According to HSE06 (partly with r2SCAN force constants) + T-matrix and Boltzmann transport, Au_Zn in wurtzite ZnO (P63mc, no. 186) (1E20 defects/cm3 of charge +1, Au relaxes away from the ideal site, no phonon scattering by carriers, direction-averaged) (remark: the same calculation in r2SCAN missed its lab check on dopants that give free carriers; the defect's scattering is probably a little low) has a lattice thermal conductivity at 300 K (free paths limited by boundaries to 20 nm) of 8.57 W/(m K), a lattice thermal conductivity at 300 K (free paths limited by boundaries to 100 nm) of 14.0 W/(m K) and a lattice thermal conductivity at 300 K (free paths limited by boundaries to 1000 nm) of 20.0 W/(m K).
At the PBEsol (partly with r2SCAN force constants) + T-matrix and Boltzmann transport level, As_O in ZnInGaO4 (R3m, no. 160) (1×10^20 uncharged defects per cm³, each with 1 unpaired electron, at O positions with 1 Ga and 3 Zn in the first shell, ordered lattice, mean over all directions) (remark: the same calculation in r2SCAN missed its lab check; leaves out scattering by the defect's spin or reorientation; the real, disordered material conducts heat much less well) shows a lattice thermal conductivity at 300 K (free paths limited by boundaries to 20 nm) of 4.19 W/(m K), a lattice thermal conductivity at 300 K (free paths limited by boundaries to 100 nm) of 6.16 W/(m K) and a lattice thermal conductivity at 300 K (free paths limited by boundaries to 1000 nm) of 8.97 W/(m K).
At the PBEsol (partly with r2SCAN force constants) + T-matrix and Boltzmann transport level, Ga_C in 3C-SiC (charge state +1, 2 unpaired electrons, free-carrier scattering neglected, defect concentration 1 × 10²⁰ cm⁻³) (remark: the same calculation in r2SCAN missed its lab check on dopants that give free carriers; the defect's scattering is probably a little low; leaves out scattering by the defect's spin or reorientation; may not be converged in the phonon mesh; rough, as its electronic state depends on the k-points; sensitive to a small gap between the defect's levels) shows a lattice thermal conductivity at 300 K (free paths limited by boundaries to 20 nm) of 25.6 W/(m K), a lattice thermal conductivity at 300 K (free paths limited by boundaries to 100 nm) of 48.8 W/(m K) and a lattice thermal conductivity at 300 K (free paths limited by boundaries to 1000 nm) of 72.9 W/(m K).
At the r2SCAN + T-matrix and Boltzmann transport level, Cr on Ga's site in wurtzite GaN (P63mc) (neutral, 3 unpaired electrons, 1e20 defects/cm³, averaged over directions) (remark: this method missed its lab check; leaves out scattering by the defect's spin or reorientation) shows a lattice thermal conductivity at 300 K (with only the defect's mass change) of 213 W/(m K) and a lattice thermal conductivity at 300 K (with only the defect's force-constant change) of 128 W/(m K).